Simulation summary

compound & space group & method & result \\
\hline
Ba$_5$As$_3$ & P6$_3$/mcm, No. 193 & r2SCAN+rVV10 & distance to the convex hull 0.0 meV atom⁻¹; cohesive energy of the solid 3.83 eV/atom; ρ 5.12 g/cc \\
LiMoCl$_6$ & P1, No. 1 & r2SCAN+U+rVV10 & distance to the convex hull 8 meV atom⁻¹; ρ 2.83 g/cc \\